Simulation summary

Task: estimate the DFT (r2SCAN) result for Ba2Pt3CuSi4 [P-4m2].
Answer: lightness in the CIE L*a*b* color space 79, color coordinate a* -2, CIE 1976 b* coordinate 12 and CIELAB chroma C* 13

Task: estimate the DFT (r2SCAN) result for monoclinic Sr3Cu2Ag4 [#12].
Answer: lightness in the CIE L*a*b* color space 83, color coordinate a* -4, CIE 1976 b* coordinate 4 and CIELAB chroma C* 6

Task: estimate the DFT (r2SCAN) result for tetragonal Co2Ge [#129].
Answer: lightness in the CIE L*a*b* color space 80, color coordinate a* 0.00, CIE 1976 b* coordinate 6 and CIELAB chroma C* 6

Q: What does DFT (r2SCAN) give for hexagonal Ta2Mn3Si [#194]?
A: The lightness in the CIE L*a*b* color space is 80, the color coordinate a* is 1, the CIE 1976 b* coordinate is 3 and the CIELAB chroma C* is 3.

Q: What does DFT (r2SCAN) give for Pd8Si2Se [C2/m]?
A: The lightness in the CIE L*a*b* color space is 79, the color coordinate a* is 1, the CIE 1976 b* coordinate is 4 and the CIELAB chroma C* is 4.

Q: What does DFT (r2SCAN) give for orthorhombic LaMg3Pt2 [#71]?
A: The lightness in the CIE L*a*b* color space is 80, the color coordinate a* is 1, the CIE 1976 b* coordinate is 9 and the CIELAB chroma C* is 9.

Task: estimate the DFT (r2SCAN) result for tetragonal CaCo4Sn6 [#121].
Answer: lightness in the CIE L*a*b* color space 77, color coordinate a* -1, CIE 1976 b* coordinate 1 and CIELAB chroma C* 1

Q: What does DFT (r2SCAN) give for monoclinic CuAg2Au8 [#12]?
A: The lightness in the CIE L*a*b* color space is 85, the color coordinate a* is 8, the CIE 1976 b* coordinate is 20 and the CIELAB chroma C* is 22.